Simulation summary

Pt6AuGa (P4/mmm); r²SCAN; EFG Vzz (Ga): -1.56 ×10²¹ V/m²; η of the EFG at Ga: 0.00; absolute value of the nuclear quadrupole coupling constant of gallium: 6.46 MHz; highest Ga NQR frequency: 3.23 MHz